DFT results

When an Y substitutional (Y_C) in cubic diamond (carbon) (uncharged, spin magnetic moment 1 μB) is calculated with DFT (r2SCAN), the distance from Y to C (the 2 nearest C) is 1.94 Å and the distance from Y to C (the 3rd to 4th nearest C) is 2.03 Å. When RuAl(110) + 4.0 O/nm² (adsorbed on the bare surface) (1.00 nm² supercell) is calculated with r2SCAN+rVV10 (remark: from a provisional projection; r2SCAN+rVV10's magnetism here may be an artefact; this coverage is unstable against its neighbours, or a lower structure was missed), the mean ICOHP of the intact back bonds to Ru before the modification (surface Al bonded to 1 O of the added atoms) is -1.89 eV and the mean ICOHP of the intact back bonds to Ru after the modification (surface Al bonded to 1 O of the added atoms) is -1.66 eV. We ran r2SCAN with a full core hole on an O atom (neighbours Ga at 1.84 Å (which has 4 O), Zn at 1.94 Å (4 O), In at 2.08 Å (5 O); 3.29 Å from the defect) at an O vacancy (charge 0; the missing O was bonded to 1 In, 1 Ga and 1 Zn; nearest metals Zn at 1.6 Å, Ga at 1.8 Å, In at 2.5 Å, Zn at 2.6 Å and In at 3.1 Å) in low-density a-InGaZnO₄ model with ρ = 5.24 g·cm⁻³ (1 eV line broadening, absolute energy scale set by the measured peak of ZnO) (remark: such values missed their lab check; a learned potential made the glass) and found that its onset of the O K-edge absorption (where the cross-section reaches 0.25 Mb) is 532.17 eV, its centroid of the O K-edge absorption (over 528 to 548 eV) is 538.29 eV, its peak energy of the O K-edge absorption (1st of 3 peaks) is 533.3 eV, its peak energy of the O K-edge absorption (2nd of 3 peaks) is 536.1 eV and its peak energy of the O K-edge absorption (3rd of 3 peaks) is 542.2 eV. We ran ωB97M(2)//PBE0-D3(BJ) on the gas-phase reaction HfCl4(thf) → HfCl4 + THF (thf: tetrahydrofuran) (remark: not checked against measurements) and found that its bond dissociation enthalpy at 298 K is 95.6 kJ/mol. When a single Au adatom on bare GaN(10-10) is calculated with transition-state theory on rev-vdW-DF2 with r2SCAN+rVV10's prefactor (remark: the same calculation in r2SCAN+rVV10 missed its lab check on barriers), the rate per path of hopping in the second easiest direction (25 °C) is 28 s⁻¹, the rate per path of hopping in the second easiest direction (100 °C) is 4800 s⁻¹, the rate per path of hopping in the second easiest direction (250 °C) is 1.7e+06 s⁻¹ and the rate per path of hopping in the second easiest direction (400 °C) is 4.5e+07 s⁻¹. We ran DFT (PBEsol) on the [1-10] step on the (110) surface of nickel monoaluminide (NiAl) [#221] (one-layer step without reconstruction, taken from a (3 3 -1) vicinal with 8.6 Å terraces, most stable PBEsol edge at the centre of the chemical potential window, lowest coordination at Al (CN 7), 0.5 more Al per period along the step than bulk and terraces account for) and found that its lowering of the step energy by relaxation (per period) is 41 meV, its number of missing neighbours per period (within 2.98 Å, beyond the terraces') is 4, its step period is 4.05 Å and its step height is 2.02 Å. We ran LC-ωPBE-D3(BJ)/SMD//B3LYP-D4 on the reaction Si(OSiH₃)(OH)₂-OSiH₃ + HF + H₃PO₄ (aq, Si-O cleavage, SiO₂ cluster model) (with 3 extra water molecules treated explicitly, 1 mol L⁻¹ preassembled etchant, via an associative pathway) (remark: this method missed its lab check; the change with temperature is unreliable) and found that its log10 of the Eyring rate per bond in s⁻¹ (80 °C, 1 mol/L of preassociated etchant) is 1.7 and its log10 of the Eyring rate per bond in s⁻¹ (160 °C, 1 mol/L of preassociated etchant) is 1.7. We ran ωB97M-V//ωB97X-D3(BJ) on electron-impact ion-pair formation from gas-phase WHCl₄ giving WCl₄⁺ and H⁻ (remark: not checked against measurements) and found that its thermochemical threshold energy at 0 K is 9.32 eV.